Calculated properties

Crystal  Symmetry  Method  Result
Pt2CuAl4 intermetallic  R-3m  r²SCAN, for the best-conducting or the mean polarisation  energy of the lowest plasmon for the best-conducting or the mean polarisation 2.35 eV
pyrochlore-type WO3  -  DFT (r2SCAN)  magnetic moment 0.00 μB/atom
VSbO4  Cc  hybrid DFT (HSE06)  calculated least direct gap 2.69 eV
LiThTeF3  P-6m2  DFT (r2SCAN)  density 6.49 g/cm³; energy above competing phases 183 meV/atom; cohesive energy 5.16 eV/atom
BaPd3P  P4/nmm  DFT (r2SCAN)  density 8.22 g/cm³; energy above competing phases 32 meV/atom; cohesive energy 4.35 eV/atom; states at Fermi level 0.49 per eV per atom
cesium aluminum sulfide CsAlS2  C2/c  r²SCAN+rVV10  static dielectric constant 6.5
α-LaB3O6  -  hybrid DFT (HSE06)  calculated least direct gap 7.40 eV
cesium sodium scandium hydride Cs2NaScH6  Fm-3m  r²SCAN+rVV10  volume 17.8 Å³/atom
Pd3SnPo  P-6m2  DFT (r2SCAN)  volume 20.1 Å³/atom
hafnium tantalum telluride HfTaTe  P4/nmm  optB86b-vdW  volume 22.8 Å³/atom
lithium lanthanum fluoride LiLaF4  I41/a  DFT (r2SCAN)  calculated least direct gap 7.59 eV
CsTa3Te3  Cmcm  r²SCAN+rVV10  magnetic moment 0.00 μB/atom
Ta2Mo  P-3m1  DFT (r2SCAN)  density 14.76 g/cm³; cohesive energy 7.29 eV/atom; states at Fermi level 0.91 per eV per atom
CdGeS3  I-42d  r²SCAN with independent particles and HSE06's gap  electronic permittivity by independent particles 5.30; Abbe number 14.3; spread of the onset of absorption between polarisations 0.09 eV; limiting solar efficiency of a film 500 nm thick 2.5 %; absorption coefficient at 589 nm 0.00 per μm
Re3Tc intermetallic  Pm-3m  isotropic Eliashberg theory in PBEsol  superconducting temperature by isotropic Eliashberg theory 10.0 K
aluminum tungsten oxide Al2WO6  P312  hybrid DFT (HSE06)  calculated band gap 3.96 eV